MVS predicts that neutral barium on the lanthanum site in trigonal BaLaPd2Sb2 [P-3m1] (24-atom supercell) (remark: doubtful) has a density of electronic states g(E) within roughly 0.4 eV on either side of the Fermi level of 0.356 states/eV per atom.
HSE06 predicts that tin at the indium position in tetragonal LiCd2InTe4 [I-42m] (substituted fraction x = 1/4) has a calculated maximum bandgap in the neighbourhood of the Fermi energy of 0.818 eV and a calculated energy of the lowest unoccupied state relative to the highest occupied state of 0.000 eV.
LDA predicts that a free-standing 2D crystal of alpha-zirconium(II) iodide (4 ML) has a calculated bandgap energy of 0.22 eV. Measurements on bulk ZrI2 (α (β-MoTe2 type), P21/m) find a band gap of 0.1 eV (approximate, electrical).
HSE06 predicts that monoclinic CdGa2GeO6 [C2/c] (remark: doubtful: it includes the strain energy of another functional's geometry) has a ΔEf of -1.72 eV atom⁻¹.
optB88-vdW predicts that a free-standing 2D crystal of monoclinic TiPtSe4 [C2/m] (3 ML) has an E_vac − E_VBM of 5.43 eV.
PBEsol+D3(BJ) gives antimony at the phosphorus position (site 1 of 4) in rhombohedral In3GaP2As2 [R3m] (substituted fraction x = 1/12) a calculated energy of the lowest unoccupied state relative to the highest occupied state of 0.000 eV.
PBEsol gives a (0001)-oriented film of lanthanum metal (La) (about 15 Å thick, with calcium in place of the outermost lanthanum) a density of electronic states g(E) within roughly 0.2 eV on either side of the Fermi level of 2.285 states/eV per atom.
r2SCAN gives the trigonal La4Au2Ag3 (11-20) surface [P-3m1] (10.2 Å thick film) a work function of 3.03 eV.